{"compound": "Co₂NiSi₆", "space_group": "No. 164", "method": "AM05", "density of states within about 0.2 eV of the Fermi level [states/eV per atom]": 0.221}
{"compound": "AlNi₂Ta", "space_group": "No. 225", "system": "-0.5% biaxial strain in the (001) plane", "method": "DFT (PBEsol)", "remark": "without LO-TO splitting", "highest zone-center phonon [cm⁻¹]": 307}